Simulation summary

CdHg3S4 (I-42m, tetragonal) was studied in r2SCAN, where its average volume per atom equals 25.9 Å³ per atom.
AgHg2AlSe3S (Cm, monoclinic) was studied in LDA, where its calculated band-gap energy equals 0.34 eV.
ZnCdHg3STe4 (Cm, monoclinic) was studied in SG4, where its heat of formation equals -0.21 eV atom⁻¹.
Within PBEsol, Pb3HgSTe3 (Amm2, orthorhombic) is found to have a frequency of the lowest Γ-point optical mode (negative values denote imaginary frequencies) of 25.85 1/cm, an orientation-averaged phonon thermal conductivity at 300 K of 0.760 W/m·K and an orientation-averaged phonon thermal conductivity at 300 K for isotopically pure material of 0.763 W/m·K.